DFT results

thorium (111) surface (Fm-3m) | DFT-r2SCAN | work function: 3.5 eV; vs measured: Th (Fm-3m): work function = 3.45 eV
Ac3O4 (0001) surface (P-3m1) | DFT-r2SCAN | work function: 3.3 eV
Ni2TaAl (Fm-3m), (110) surface, no spin | DFT-r2SCAN | work function: 4.5 eV
LiPt2Be (331) surface (Fm-3m) | DFT-r2SCAN | work function: 4.0 eV
HfCo2Si2 (I4/mmm), (103) surface, no spin | DFT-r2SCAN | work function: 4.5 eV
Cr3O5 (Cmcm), (023) surface | DFT-r2SCAN | work function: 4.9 eV
YNi3Cu2 (30-31) surface (P6/mmm), spin polarisation off | DFT-r2SCAN | work function: 4.0 eV
NiRhAl2 (211) surface (Fm-3m), spin polarisation off | DFT-PBEsol | work function: 4.5 eV
VW (110) surface (Pm-3m) | DFT-r2SCAN | work function: 4.9 eV
YAlSi2 (01-13) surface (P-3m1) | DFT-r2SCAN | work function: 4.2 eV
Hf2Bi2N (P-3m1), (0001) surface | DFT-r2SCAN | work function: 3.8 eV
Zr2TiSi (211) surface (P42/n) | DFT-r2SCAN | work function: 4.0 eV
B2 MnNi (Pm-3m), (111) surface | DFT-r2SCAN | work function: 4.0 eV
C54 titanium disilicide (001) surface (Fddd) | DFT-r2SCAN | work function: 3.6 eV; vs measured: TiSi2 (Fddd): work function = 3.95 eV
Zr3ON (10-14) surface (R-3) | DFT-r2SCAN | work function: 2.9 eV
Ta2Se (001) surface (P4/nmm) | r2SCAN+D4 | work function: 3.7 eV